At the hybrid DFT (HSE06) level, Ag₃PS₄ (space group Pmn2₁) (+0.5% (001) biaxial strain) shows a maximum distance from P to its first-shell neighbors of 2.065 angstrom and a strain perpendicular to the (001) plane of -0.446 %.
At the hybrid DFT (HSE06) level, InPO₄ (space group Cmmm) shows a maximum distance from P to its first-shell neighbors of 1.816 angstrom.
At the DFT (r2SCAN) level, GaAl3N3P (space group Amm2) shows a maximum distance from P to its first-shell neighbors of 2.222 angstrom.
At the r²SCAN+D3(BJ) level, P (space group Amm2) (-1% (001) biaxial strain) shows a maximum distance from P to its first-shell neighbors of 2.333 angstrom and a strain perpendicular to the (001) plane of 0.692 %.
According to hybrid DFT (HSE06), 2-MnP₄ has a maximum distance from P to its first-shell neighbors of 2.326 angstrom.
According to DFT (r2SCAN), ordered In₀.₅Al₀.₅P₀.₅As₀.₅ (space group Pmm2) has a maximum distance from P to its first-shell neighbors of 2.553 angstrom.
According to DFT (r2SCAN), B4P2AsSb (space group Pmm2) (at 15 GPa) has a maximum distance from P to its first-shell neighbors of 1.958 angstrom and a volume strain εV of -8.456 %.
According to DFT (r2SCAN), B₄PAsSb₂ (space group Pmm2) (under 6 GPa) has a maximum distance from P to its first-shell neighbors of 2.025 angstrom and a volume strain εV of -4.281 %.
According to DFT (r2SCAN), ordered SrRu₂SiAs₀.₅P₀.₅ (space group Amm2) (uniaxially strained by -1% along [010]) has a maximum distance from P to its first-shell neighbors of 2.304 angstrom and a mean strain normal to the load axis of 0.281 %.
At the hybrid DFT (HSE06) level, Ge₄RuP₄ (space group P1) (-3% (001) biaxial strain) shows a maximum distance from P to its first-shell neighbors of 2.372 angstrom and a strain perpendicular to the (001) plane of 2.045 %.
According to hybrid DFT (HSE06), In2Al2NP3 (space group Pmm2) has a maximum distance from P to its first-shell neighbors of 2.518 angstrom.
At the hybrid DFT (HSE06) level, In3AlP2As2 (space group Amm2) (+1.5% uniaxial strain along [001]) shows a maximum distance from P to its first-shell neighbors of 2.597 angstrom and a mean strain normal to the load axis of -0.502 %.